compound	system	method	remark	standard deviation of the full EPR spectrum due to In, Ga and H hyperfine splittings [mT]	rms width of the whole ESR spectrum from In, Ga and H hyperfine coupling with the dominant nucleus omitted [mT]	spin participation ratio (as a fraction of a cell of about 170 atoms)
amorphous InGaZnO4	O vacancy (charge +1; the missing O was bonded to 1 In and 2 Ga; nearest metals Ga at 2.2 Å, In at 2.3 Å, Ga at 2.9 Å, In at 2.9 Å and Zn at 3.6 Å)	r2SCAN	not checked against measurements; a learned potential made the glass; this form is never the stable one in HSE06	185.6	50.2	0.052